Simulation summary

* La4Ag2N [I4/mmm]: DFT (r2SCAN) closest La–N contact distance 2.57 angstrom, closest La–Ag contact distance 2.98 angstrom
* cubic IrAgZn₂ [Fm-3m, #225]: DFT (r2SCAN) calculated band gap Eg 0.00 eV
* MgCu5Al2 [I41/amd]: DFT (r2SCAN) Cu 3d contribution to N(EF) in states per eV per Cu atom 0.078, Al 3p contribution to N(EF) in states per eV per Al atom 0.40
* orthorhombic Eu₂RhCuIn₄ [Amm2, #38]: DFT (r2SCAN) Eu 5d electron count per atom (filled states) 1.7, occupied Eu 5d band center relative to the Fermi level -2.83 eV, Eu 4f electron count per atom (filled states) 6.8, occupied Eu 4f band center relative to the Fermi level -0.34 eV, Rh 4d electron count per atom (filled states) 8.5, occupied Rh 4d band center relative to the Fermi level -2.12 eV